formula & case & functional & remark & result \\
\hline
3C-SiC (F-43m) with P on 3.12% of the C sites (1.5×10²¹ cm⁻³) & periodic array of neutral dopants, at the undoped r2SCAN lattice, no spin-orbit coupling & HSE06 on r2SCAN geometries & not checked against measurements & dopant scattering strength for electrons 0.00 eV from the band edge at scattering vector 1.44 Å⁻¹, as rms matrix element times cell volume 77 eV Å³ \\
Zn-site-doped ZnO (P63mc, [Lu]/([Lu]+[Zn]) = 6.25%, N_Lu = 2.6×10²¹ cm⁻³) & periodic array of neutral dopants, at the undoped r2SCAN lattice, no spin-orbit coupling & HSE06 on r2SCAN geometries & not checked against measurements & dopant scattering strength for electrons 1.05 eV from the band edge at scattering vector 0.60 Å⁻¹, as rms matrix element times cell volume 33 eV Å³ \\